DFT results

[MACE-MPA-0 (machine-learned potential)] LaIrGe3 (space group I4mm), 4 GPa: V/N = 20 Å³/atom